Simulation summary

| Compound | Space group | System | Functional | Remark | Result | experiment |
|---|---|---|---|---|---|---|
| Fe-Co-Ni compound Fe2CoNi2 | No. 139 | - | MACE-MPA-0 (machine-learned potential) | - | ΔH_f 0.00 eV/atom | - |
| Si4GeC3 | P-43m | neutral Ge vacancy, 32-atom cell, from the pure elements | PBEsol | - | ΔE_f 0.93 eV | - |
| NaAg2SbS4 | No. 121 | neutral Na_Sb, 32-atom simulation cell | PBE | - | mean outward relaxation of the nearest neighbours around the defect 0.279 Å; max. displacement of host atoms 0.453 Å | - |
| Na3Ag2Cl5 | Immm | neutral Ag vacancy, 30-atom cell, from the pure elements | MACE-MPA-0 (machine-learned potential) | - | ΔE_f 0.36 eV | - |
| Fe2Co21B6 (iron cobalt boride) | No. 225 | neutral B_i, supercell size: 29 atoms, reference: pure elements | r2SCAN | doubtful: it includes the strain energy of another functional's geometry | ΔE_f 0.07 eV | - |
| full-Heusler TiCo2Sn | - | (110) surface, 8.5 Å thick | CHGNet 0.3.0 (machine-learned potential) | - | γ_surf 0.62 J m⁻² | - |
| MgZn3O4 (magnesium zinc oxide) | No. 8 | (010) surface, 6.5 Å thick | HSE06@PBE | - | IP 7.39 eV | - |
| Na5Li3O4 (sodium lithium oxide) | No. 215 | - | PBE | doubtful: the cell and its end members may not have kept one structure | excess enthalpy over a mechanical mixture of Fm-3m Li2O and Fm-3m Na2O 115.9 meV/atom | - |
| carbon dioxide | - | (0001) surface slab, thickness t ≈ 8 Å | PBE+D3(BJ) | - | IP 8.76 eV | - |
| Mo | Im-3m | (110) surface, 19.8 Å film | MACE-MPA-0 (machine-learned potential) | - | γ_surf 2.76 J m⁻² | Mo (Im-3m): mean surface energy 1.96 J/m² (solid-vapor, at the melting point) |
| Ga5P2As2Sb | No. 44 | - | PET-MAD-S 1.6 (machine-learned potential) | - | atomic volume 22.8 A^3/atom | - |
| MoO3 | P6/mmm | - | LDA | doubtful: it includes the strain energy of another functional's geometry | ΔH_f -2.18 eV/atom | MoO3 (molybdite, Pnma): formation enthalpy -745.2 kJ/mol (298 K) |
| cobalt | No. 225 | (001) surface, 8.7 Å thick | MEAM (force field) | - | γ_surf 2.28 J m⁻² | Co (Fm-3m): mean surface energy 1.95 J/m² (solid-vapour, near melting point) |
| WMoS2Te2 | No. 8 | - | rev-vdW-DF2 | - | effective mass of electrons 0.56 mₑ | - |
| W-Mo compound W2Mo3 | No. 12 | - | r2SCAN | - | DOS within ~0.2 eV of E_F 0.497 states/eV per atom | - |
| TaAs | I41md | - | PBE | - | atomic volume 17.6 A^3/atom | - |
| VNiSi (vanadium nickel silicide) | No. 216 | - | PET-OMat-S (machine-learned potential) | - | lowest Γ-point phonon frequency excluding acoustic modes (imaginary reported as negative) 280.9 1/cm | - |
| Ti3Ni3O8 (titanium nickel oxide) | No. 166 | - | CHGNet 0.3.0 (machine-learned potential) | - | Hill shear modulus 24.38 GPa; aggregate Young's modulus Y (VRH) 69.13 GPa; single-crystal elastic constant C11 186.8 GPa; single-crystal elastic constant C12 114.2 GPa; single-crystal elastic constant C13 116.4 GPa; single-crystal elastic constant C33 191.3 GPa | - |
| NbSiC2 | No. 186 | (11-20) surface, 6.4 Å thick | r2SCAN | - | IP 4.22 eV | - |
| α-CsCl | Pm-3m | I substituting for Cl, 1 in 16 | MACE-MPA-0 (machine-learned potential) | - | substitution energy E_sub 0.93 eV | - |
| Zn7CdS2Se2Te4 | No. 6 | - | Stillinger-Weber (force field) | - | transverse elastic wave velocity in the polycrystal 2.458 km/s; θ_D from the mean sound velocity 278.7 K | - |
| TiOHCl | Pmm2 | - | PBEsol | - | unit-cell parameter a 2.964 Å; cell parameter along the b axis 2.987 Å; c lattice constant 5.431 Å | - |
| RuNiGe2 (ruthenium nickel germanide) | No. 31 | (010) surface, 17.0 Å thick | PBE | - | theoretical bandgap energy 0.00 eV | - |
| aluminum nitride | - | - | PW91 | doubtful: it includes the strain energy of another functional's geometry | ΔH_f -1.49 eV/atom | formation enthalpy -318.4 kJ/mol (wurtzite, 300 K) |
| zirconium ditelluride | No. 164 | two-dimensional crystal, 2-layer slab | PBE+D3(BJ) | - | cleavage energy E_cl 0.60 J m⁻² | - |
| Si2GeSn | No. 160 | (11-20) surface, H-capped slab of thickness 8.2 Å | r2SCAN | doubtful: it includes the strain energy of another functional's geometry | surface energy referenced to the bulk and molecular H2 0.196 J m⁻² | - |
| Cu2FeGeS4 | No. 121 | Nb_Ge, substituted fraction x = 1/4 | PBE | not the ground state | substitution energy E_sub -0.91 eV | - |
| HfZrN2 (hafnium zirconium nitride) | No. 2 | Pb_Zr, substituted fraction x = 1/8 | r2SCAN | - | substitution energy E_sub 6.83 eV | - |
| AgAl | P-6m2 | (11-20) surface, 7.4 Å film | PBE | - | mean nearest-neighbour distance 2.708 Å; slab thickness d between the centres of the outermost atoms 5.782 Å; minimum interatomic distance 2.677 Å | - |
| W2MoSi6 (tungsten molybdenum silicide) | No. 12 | (100) surface, 7.8 Å thick | r²SCAN+SOC | doubtful: it includes the strain energy of another functional's geometry | γ_surf 2.55 J m⁻² | - |
| Fe3Ni | Fm-3m | - | PBEsol | doubtful: the cell and its end members may not have kept one structure | enthalpy of mixing ΔH_mix with respect to pure Im-3m iron and Im-3m nickel 34.49 meV/atom | - |
| hafnium germanate | No. 7 | - | MACE-MPA-0+D3(BJ) (machine-learned potential) | - | Hill shear modulus 84.78 GPa; aggregate Young's modulus Y (VRH) 221.6 GPa; highest zone-center phonon frequency of the computed cell 758.6 1/cm; Poisson's ratio ν_H in the Hill approximation 0.307; longitudinal sound speed in the polycrystalline material 6.060 km/s; transverse elastic wave velocity in the polycrystal 3.198 km/s | - |